First-principles data

formula & case & functional & remark & quadrupole coupling C_Q of ⁷¹Ga [MHz] \\
\hline
amorphous InGaZnO4 & Ga atom (bonded to 4 O at 1.80 to 1.92 Å), defect-free, quenched sample 3 & HSE06 on r2SCAN geometries & such values missed their lab check; a learned potential made the glass & -31.9 \\